According to r²SCAN, HfNiRuSi2 (I-4m2) has a formation energy of -0.75 eV per atom.
At the MACE-MPA-0 (machine-learned potential) level, Ag2Mn2TiSe6 (P-31m) shows a formation energy of -0.50 eV per atom.